DFT results

At the AM05 level, GeS (R3m) (+0.75% biaxial strain in the (0001) plane) shows a strain energy per atom of 0.466 meV per atom and a ⟨σ∥⟩ (tension positive) of 0.921 GPa.
At the GGA-PBEsol level, Al2NP (P3m1) (-2% biaxial strain in the (0001) plane) shows a strain energy per atom of 9.219 meV per atom and a ⟨σ∥⟩ (tension positive) of -5.006 GPa.
At the GGA-PBE level, LaYSc2O6 (P-6m2) (+1% uniaxial strain along [1-100]) shows a strain energy per atom of 0.621 meV per atom and a longitudinal stress in uniaxial tension (+) or compression (−) of 1.460 GPa.
According to PET-MAD-S 1.6 (machine-learned potential), Ti8CN3 (C222) (+3% biaxial strain in the (001) plane, other dimensions held) has a strain energy per atom of 27.58 meV per atom and a ⟨σ∥⟩ (tension positive) of 10.94 GPa.
At the LDA level, Pb3SnO4 (Pm) (-1% biaxial strain in the (001) plane) shows a strain energy per atom of 1.531 meV per atom and a ⟨σ∥⟩ (tension positive) of -1.426 GPa.
At the LDA level, Ge2SiN4 (P21/m) (+1.5% biaxial strain in the (001) plane, other dimensions held) shows a strain energy per atom of 7.831 meV per atom and a ⟨σ∥⟩ (tension positive) of 7.154 GPa.
According to MACE-MPA-0+D3(BJ) (machine-learned potential), titanium orthosilicate (TiSiO4) (Cmmm) (-0.75% uniaxial strain along [100]) has a strain energy per atom of 0.700 meV per atom and a longitudinal stress in uniaxial tension (+) or compression (−) of -3.300 GPa.
At the SevenNet-l3i5 (machine-learned potential) level, Fe2Co7Ni (P3m1) (+1.5% biaxial strain in the (0001) plane) shows a strain energy per atom of 7.355 meV per atom and a ⟨σ∥⟩ (tension positive) of 7.064 GPa.
At the SevenNet-0 (machine-learned potential) level, RuCo5 (P2/m) (+0.5% uniaxial strain along [010]) shows a strain energy per atom of 0.125 meV per atom and a longitudinal stress in uniaxial tension (+) or compression (−) of 0.693 GPa.
At the PBE+D3(BJ) level, Hf2SSe3 (P3m1) (+1% biaxial strain in the (0001) plane) shows a strain energy per atom of 2.043 meV per atom and a ⟨σ∥⟩ (tension positive) of 1.431 GPa.
At the PET-OMAD-S (machine-learned potential) level, Li2CdSiO4 (C2/m) (+1.2% biaxial strain in the (001) plane) shows a strain energy per atom of 1.866 meV per atom and a ⟨σ∥⟩ (tension positive) of 2.527 GPa.
According to r²SCAN, an ultrathin sheet of indium(II) sulfide (InS) (+3.2% uniaxial strain in its plane, at right angles to a shortest lattice vector, other dimensions held) has a strain energy per atom of 6.554 meV per atom and an in-plane uniaxial stress (+ tensile, − compressive) of 1.965 N/m.
According to r²SCAN, Ti3V2N5 (R-3m) (+3% uniaxial strain along [0001]) (remark: doubtful) has a strain energy per atom of 10.45 meV per atom.
According to LDA, hexagonal boron nitride (-1% biaxial strain in the (0001) plane) has a strain energy per atom of 7.120 meV per atom and a ⟨σ∥⟩ (tension positive) of -12.24 GPa.
According to MACE-MPA-0 (machine-learned potential), C54 titanium disilicide (Fddd) (+1.5% uniaxial strain along [100], other dimensions held) has a strain energy per atom of 2.536 meV per atom and a longitudinal stress in uniaxial tension (+) or compression (−) of 3.798 GPa.
According to GGA-PBEsol, Co3Cu (I4/mmm) (+1.6% biaxial strain in the (110) plane) (remark: doubtful) has a strain energy per atom of 5.923 meV per atom.
According to GGA-PBEsol, CoAg (P-6m2) (-3.6% uniaxial strain along [1-100], other dimensions held) (remark: doubtful) has a strain energy per atom of 15.91 meV per atom.
According to SevenNet-l3i5 (machine-learned potential), Sc2In3AlN6 (Fmmm) (+0.75% shear strain between [010] and [001]) has a strain energy per atom of 0.209 meV per atom and a shear stress τ of 0.745 GPa.
According to PBE+D3(BJ), NbW3Se4Te4 (Pm) (+4.5% shear strain between [010] and [100]) has a strain energy per atom of 8.787 meV per atom and a shear stress τ of 2.781 GPa.
According to PET-MAD-S 1.6+D3(BJ) (machine-learned potential), In5GaP2Sb4 (Cm) (+1% biaxial strain in the (001) plane) has a strain energy per atom of 2.051 meV per atom and a ⟨σ∥⟩ (tension positive) of 1.051 GPa.
At the optB88-vdW level, B1 lead(II) telluride (-2% uniaxial strain along [001]) shows a strain energy per atom of 4.921 meV per atom and a longitudinal stress in uniaxial tension (+) or compression (−) of -2.232 GPa.
According to PET-OMat-S (machine-learned potential), CuPt-ordered InGaSb2 (-1.5% biaxial strain in the (0001) plane) has a strain energy per atom of 4.154 meV per atom and a ⟨σ∥⟩ (tension positive) of -1.335 GPa.
According to GGA-PBE, an ultrathin sheet of Sb4SeTe5 (+1% biaxial strain in its plane) has a strain energy per atom of 1.397 meV per atom and an average in-plane stress (tensile positive) of 0.729 N/m.
According to SevenNet-0 (machine-learned potential), tantalum(V) oxide (Ta2O5) (Cm) (-0.8% uniaxial strain along [001]) has a strain energy per atom of 0.642 meV per atom and a longitudinal stress in uniaxial tension (+) or compression (−) of -1.924 GPa.
According to rev-vdW-DF2, MoSeTe (P-6m2) (+2.4% biaxial strain in the (0001) plane, other dimensions held) has a strain energy per atom of 14.12 meV per atom and a ⟨σ∥⟩ (tension positive) of 4.056 GPa.
According to r²SCAN, cotunnite hafnium dioxide (-0.75% biaxial strain in the (100) plane) has a strain energy per atom of 1.652 meV per atom and a ⟨σ∥⟩ (tension positive) of -3.402 GPa.
According to PET-MAD-S 1.6 (machine-learned potential), MAX-phase Ta2GaC (+1% uniaxial strain along [0001]) has a strain energy per atom of 0.962 meV per atom and a longitudinal stress in uniaxial tension (+) or compression (−) of 2.171 GPa.
At the GGA-PBEsol level, Ni2AsBr (P-4m2) (+3.6% uniaxial strain along [100], other dimensions held) shows a strain energy per atom of 7.347 meV per atom and a longitudinal stress in uniaxial tension (+) or compression (−) of 3.561 GPa.
According to PET-MAD-S 1.6 (machine-learned potential), Zr3Si3N8 (P-6) (-0.8% biaxial strain in the (0001) plane) has a strain energy per atom of 1.294 meV per atom and a ⟨σ∥⟩ (tension positive) of -1.780 GPa.
At the PET-OMAD-S (machine-learned potential) level, LaYO3 (P-3m1) (+1.12% shear strain between [11-20] and [1-100]) shows a strain energy per atom of 0.242 meV per atom and a shear stress τ of 0.497 GPa.
At the revPBE+D3(BJ) level, SrSn2As2 (R-3m) (-1.6% biaxial strain in the (0001) plane) shows a strain energy per atom of 4.690 meV per atom and a ⟨σ∥⟩ (tension positive) of -1.768 GPa.
According to GGA-PBEsol, Ba2ZrSnO6 (P4/mmm) (-1.5% biaxial strain in the (100) plane) has a strain energy per atom of 7.597 meV per atom and a ⟨σ∥⟩ (tension positive) of -5.545 GPa.